crystal	symmetry	theory	remark	mean carrier speed at the Fermi energy [10⁵ m/s]
SnAuInLi	F-43m	DFT (LDA)	doubtful	8.776